Calculated properties

breaking of the Ge–Si bond in the SiGe model compound GeH₂(SiH₃)-SiH₃ by HF combined with ethanoic acid under aqueous conditions, 1 M pre-complexed etchant, +3 explicit H2O, direct reaction, no adduct formed / B3LYP-D4/C-PCM (remark: this method missed its lab check; ωB97M-V's barriers for Ge and SiGe are far above those from measured etch rates) / Gibbs energy rise at 25 °C (between the two points that set ωB97M-V's barrier): 175.9 kJ/mol
CF2 adsorbed on Si(100)-(2×1), with one OH and one H on each dimer, and every OH on the same side of the row, coverage 0.85 per nm², intact / r²SCAN+rVV10 (remark: at best metastable, as a reacted form is lower in r2SCAN+rVV10) / net Bader charge on the adsorbate: 0.01 e / vacuum level shift on adsorption: -0.06 eV
the gas-phase reaction Ga(NMe2)3 → Ga(NMe2)2 + NMe2 / r²SCAN-D4//PBE0-D3(BJ) (remark: not checked against measurements) / bond dissociation enthalpy at 298 K: 276.2 kJ/mol
rutile (TiO₂), hydrogen interstitial defect, net charge +1 e / r2SCAN / Bader charge of Ti (one atom 2.6 Å from the defect's centre): 2.33 e / Bader charge of O (one atom 2.9 Å from the defect's centre): -1.18 e / Bader charge of Ti (mean over 2 atoms 3.1 Å from the defect's centre): 2.34 e / Bader charge of O (mean over 2 atoms 3.2 Å from the defect's centre): -1.17 e / Bader charge of O (one atom 4.0 Å from the defect's centre): -1.16 e / Bader charge of O (mean over 2 atoms 4.2 Å from the defect's centre): -1.15 e
gas-phase dissociative ionization e⁻ + Ru(allyl)Cl(CO) → RuCl(CO) + allyl⁺ + 2 e⁻ / PBE0-D3(BJ)//ωB97X-D3(BJ) (remark: not checked against measurements; a ground state's spin is unsure) / thermochemical threshold energy at 0 K: 11.37 eV
breakdown of COH already adsorbed on Al/Rh-terminated RhAl(110) into OH* and adsorbed C / r²SCAN+rVV10//rev-vdW-DF2 (remark: the same calculation in rev-vdW-DF2 missed its lab check) / activation barrier from the adsorbed reactant: 1.07 eV
non-crystalline InGaZnO₄ formed by cooling at 3 kelvin per picosecond, Ga atom (bonded to 4 O; 3.63 Å from the defect) at interstitial H (charge +1; as a hydroxyl; nearest metals Ga at 2.5 Å, Ga at 2.5 Å, In at 2.7 Å, In at 2.7 Å and In at 3.0 Å) / HSE06 on r²SCAN geometries (remark: such values missed their lab check; a learned potential made the glass) / quadrupole coupling C_Q of ⁷¹Ga: 15.7 MHz
clean molybdenum (110) surface, reaction GaMe3 → GaMe2* + Me* (GaMe3 = trimethylgallium) at a full inhibitor layer of butanethiol (bound by BuSH → C4H9S* + ½ H2; 5.9 per nm²), 1.54 nm² periodic slab model / rev-vdW-DF2//r²SCAN+rVV10 (remark: not checked against measurements; a higher saddle may lie on the way; the inhibitors move aside, over an unknown barrier; the top may be a constrained point on the way into the layer) / transition-state energy (relative to the separated reactants): 2.13 eV